Compound & System & Theory & Remark & Result \\
\hline
C at the coincidence interface of Mo(110) with Ti(0001) & one solute atom per 1.05 nm², matched at 15:14 surface cells, rotated by 0.4°, Ti strained by 1.4% and -0.6% & DFT-PBEsol & the same calculation in r2SCAN missed its lab check; an idealized interface, with no sites tried inside the Ti; the partner has distorted & change in Griffith work of interfacial separation per solute atom (Rice-Wang, negative if embrittling), solute on the titanium fracture surface 0.60 eV \\
gas-phase oxidative addition WCp2 + HCl → WHCp2Cl & - & transition-state theory with Eckart tunneling on ωB97M-V//ωB97X-D3(BJ) & this method missed its lab check on rates; needs a change of spin, so may be far slower; overstated, as the saddle lies below the reactants; may be far slower at low pressure; strong spin-orbit coupling is left out & log₁₀ k$_∞$ at 100 °C (triplet PES, k$_∞$ in cm³ molec⁻¹ s⁻¹) -12.3; log₁₀ k$_∞$ at 200 °C (triplet PES, k$_∞$ in cm³ molec⁻¹ s⁻¹) -12.5; log₁₀ k$_∞$ at 300 °C (triplet PES, k$_∞$ in cm³ molec⁻¹ s⁻¹) -12.6; log₁₀ k$_∞$ at 400 °C (triplet PES, k$_∞$ in cm³ molec⁻¹ s⁻¹) -12.6 \\
F atom loss from gaseous CHF$_2$Cl to form CHFCl & - & r²SCAN-D4//ωB97X-D3(BJ) & not checked against measurements & bond strength (BDE, 0 K) 4.90 eV \\
baddeleyite-type hafnium oxide & tantalum interstitial (Ta$_{\mathrm{i}}$), charge 0, spin 1/2, about C1 symmetry, nucleus: O with 4 Hf at 2.13 to 2.31 Å and 1 Ta at 2.19 Å, 2.19 Å from the atom with the most spin & PBEsol on HSE06 geometries & - & isotropic ¹⁷O hyperfine constant A$_{iso}$ -19.6 MHz; ¹⁷O dipolar hyperfine coupling T (A∥ = a$_{iso}$ + 2T) -1.08 MHz; nuclear quadrupole coupling constant of ¹⁷O 1.85 MHz; atomic spin population (Voronoi partitioning) 0.015 electrons \\
interstitial H in amorphous In-Ga oxide (In:Ga = 1:5) & 180-atom sample no. 4, Fermi level at the conduction band minimum, against ½H2 & DD-PBE0 & a learned potential made the glass; the activation energy is too high, to judge by measurements & ΔE$_f$(min) + ΔE$_m$(long-range) for charge state +1 1.39 eV \\
gas-phase dissociative ionization e⁻ + dmae → CH2NMe2 + HCHO⁺ + 2 e⁻ & parent molecule: 2-dimethylaminoethoxyl radical & r²SCAN-D4//ωB97X-D3(BJ) & not checked against measurements & thermodynamic threshold (T = 0 K) 11.02 eV \\
otherwise clean silicon (001)-2×1 surface with one carbon atom just beneath the site & reaction H* + H* → H2(g) (recombinative desorption) at the two atoms of one dimer (Si-H and Si-H), 2.36 nm² cell & r²SCAN+rVV10 & - & R(H-H) in the transition-state geometry, new bond 0.94 Å; TS bond length of the shorter of the two Si–H bonds that are cleaved 1.70 Å; transition-state interatomic distance of the Si–H bond broken in the reaction, larger of two values 2.16 Å; lower bound on ν$_{imag}$ at the transition state 744 cm-1 \\
unmodified silver (111) & ordered monolayer of the thiol C8H18S (R-SH → RS* + ½ H2, R = octyl), 5.56 molecules per nm², 2 per cell & BEEF-vdW on rev-vdW-DF2 geometries & not checked against measurements; without the metal adatoms that real thiolates bind & ΔE$_{rxn}$ per molecule (vs uncoated surface + gas, negative if favourable) -0.76 eV \\
H-covered InP(001)-2×2 & reaction H(g) + H* → H2(g) (abstraction by a radical) at a surface P atom, one H on each dimer, 1.39 nm² cell & r²SCAN+rVV10 & not checked against measurements & E(separated products) − E(separated reactants) -1.35 eV; product-complex energy relative to the separated reactants (products adsorbed, not yet desorbed) -1.42 eV; energy of desorption of the gaseous product 0.08 eV \\
hydroxylated α-Al2O3(0001), with 15.3 bridging OH per nm² & Cl atom (bonded to Si; accepting an H bond from O; one of 2 alike) of intact adsorbed SiCl2, coverage 0.73 per nm² & r²SCAN on r²SCAN+rVV10 geometries & - & initial-state Bader charge of Cl (no core hole) -0.77 e; final-state Bader charge of Cl, including the core-hole charge -0.01 e; Bader electron gain ΔN of the adsorbate in response to core ionization (overestimates the transferred charge) 0.15 \\
BuPO3H2 adsorbed on amorphous SiO2 with 4.1 OH per nm² & coverage 0.69 per nm², intact & HSE06-D3//r²SCAN+rVV10 & the same calculation in r2SCAN+rVV10 missed its lab check; one small patch, and a learned potential made the glass; the surface is metastable, as it has a lower form & adsorbate binding energy E$_b$ (more negative = stronger binding) -1.70 eV \\
*AlClF → *AlCl + *F on Al$_3$Ta(110) (Al-terminated) & - & r²SCAN+rVV10//rev-vdW-DF2 & the same calculation in rev-vdW-DF2 missed its lab check; the top lies below the separated reactants or products & activation energy (E$_a$) relative to the adsorbed reactant state 0.75 eV \\
reactant complex of the gas-phase reaction Mo(MeCp)(CO)2(NO) + Si(OH)4 → Mo(OSi(OH)3)(CO)2(NO) + MeCpH & singlet; second reactant: a molecular model of a silanol, in a model with no Si-H; surface modeled: silica; MeCpH: 1-methylcyclopentadiene & r²SCAN-D4//ωB97X-D3(BJ) & not checked against measurements & enthalpy at 298 K with respect to the infinitely separated reactants -27.9 kJ/mol \\
oxidative reaction of H$_2$O$_2$ with the Si–H bond of Si(SiH$_3$)(SnH$_3$)(OH)–H (a molecular model of SiGeSn) in aqueous medium & 3 further explicit waters, etchant at 1 mol/L, one-step oxidation & ωB97M-V/C-PCM//B3LYP-D4 & this method missed its lab check; B3LYP-D4 and ωB97M-V disagree, so the saddle may be misplaced; a lower path may exist; probably too high, as this functional overestimates saddles with a long O-O bond & overall free-energy barrier ΔG‡ (25 °C, largest climb from the reactants or any earlier minimum) 165.0 kJ/mol; per-bond log10 TST rate (rate in s⁻¹) for 1 M etchant at T = 25 °C -16.1 \\
gaseous HfCp2Br & name: bromobis(cyclopentadienyl)hafnium & ωB97X-D3(BJ) & - & charge on the Hf atom from Hirshfeld population analysis (HPA) 0.38 e; sum of Hirshfeld atomic charges over each C5H5 ligand -0.05 e; charge on the Br atom from Hirshfeld population analysis (HPA) -0.28 e; integrated spin density on the Hf atom (Hirshfeld partitioning) 0.73; Hirshfeld spin population on each cyclopentadienyl ligand 0.13; integrated spin density on the Br atom (Hirshfeld partitioning) 0.01 \\
the gas-phase reaction TiCp2(OH)2 → TiCp2(OH) + OH & - & a collision-limit estimate on ωB97M-V//PBE0-D3(BJ) & not checked against measurements; unsure, as CCSD(T) disagrees & log10(k∞,max/s⁻¹) at 200 °C -14.9; log10(k∞,max/s⁻¹) at 300 °C -9.0; log10(k∞,max/s⁻¹) at 400 °C -4.9 \\